First-principles data

crystal, space group, theory, density [g/cm³], energy above competing phases [meV/atom], cohesive energy [eV/atom]
RbLiMnO₂, C2/m, r2SCAN, 4.25, 59, 3.98